First-principles data

formula	space group	method	V/N [A^3/atom]
KLaHf2Au4Ga4	P-6m2	r²SCAN+rVV10	21.5